{"formula": "tetragonal TlSe", "sg": "I4/mcm", "xc": "r²SCAN+rVV10", "shear modulus [GPa]": 15, "Young's modulus [GPa]": 39}
{"formula": "Tm₂Cu₂Hg", "sg": "P4/mbm, No. 127", "xc": "r2SCAN meta-GGA", "shear modulus [GPa]": 32, "Young's modulus [GPa]": 86}
{"formula": "Ca5VO6", "sg": "C2/m", "xc": "r2SCAN meta-GGA", "shear modulus [GPa]": 86, "Young's modulus [GPa]": 211}
{"formula": "Bi₂CuSe₃Cl", "sg": "C2/m, No. 12", "xc": "r²SCAN+rVV10", "shear modulus [GPa]": 10, "Young's modulus [GPa]": 29}
{"formula": "Zr₃AlC", "sg": "Cmcm, No. 63", "xc": "r2SCAN meta-GGA", "shear modulus [GPa]": 94, "Young's modulus [GPa]": 228}
{"formula": "CdTi₃N₂", "sg": "P6₃/mmc, No. 194", "xc": "r2SCAN meta-GGA", "shear modulus [GPa]": 107, "Young's modulus [GPa]": 264}
{"formula": "La₇GeP₅", "sg": "Cmcm, No. 63", "xc": "r²SCAN+rVV10", "shear modulus [GPa]": 35, "Young's modulus [GPa]": 90}
{"formula": "Ag2CuFeO4", "sg": "P2/m", "xc": "r²SCAN+U", "shear modulus [GPa]": 40, "Young's modulus [GPa]": 111}
{"formula": "La₃ScO₆", "sg": "R3̄, No. 148", "xc": "r2SCAN meta-GGA", "shear modulus [GPa]": 45, "Young's modulus [GPa]": 121}
{"formula": "chromium monosilicide", "sg": "P2₁3, No. 198", "case": "spin polarisation off", "expt.": "CrSi (P213): Young's modulus 269.78 GPa", "xc": "r2SCAN meta-GGA", "shear modulus [GPa]": 134, "Young's modulus [GPa]": 335}
{"formula": "Rb2Cu2SnTe4", "sg": "C2/c", "xc": "r2SCAN meta-GGA", "shear modulus [GPa]": 9, "Young's modulus [GPa]": 24}
{"formula": "yttrium monoaluminate", "sg": "Pnma, No. 62", "xc": "r²SCAN+U", "shear modulus [GPa]": 125, "Young's modulus [GPa]": 314}
{"formula": "Bi2InSe4", "sg": "R-3m", "xc": "r²SCAN+rVV10", "shear modulus [GPa]": 13, "Young's modulus [GPa]": 34}
{"formula": "MgZn₂Te₃", "sg": "Cmc2₁, No. 36", "xc": "r²SCAN+rVV10", "shear modulus [GPa]": 19, "Young's modulus [GPa]": 51}
{"formula": "ordered Hg₀.₂Cd₀.₈S", "sg": "R3m, No. 160", "xc": "r2SCAN meta-GGA", "shear modulus [GPa]": 17, "Young's modulus [GPa]": 45}
{"formula": "Sr9Cu2Zn4O14", "sg": "C2/m", "xc": "r2SCAN meta-GGA", "shear modulus [GPa]": 43, "Young's modulus [GPa]": 112}